First-principles data

[r²SCAN+rVV10] C14H20Co3N22O10 [P-1]: energy above the ground-state hull = 296 meV/atom, E_coh per atom = 4.62 eV atom⁻¹, D_calc = 1.88 g/cc
[r²SCAN+U] LiAgCuCl4 [Imma]: energy above the ground-state hull = 35 meV/atom, D_calc = 3.59 g/cc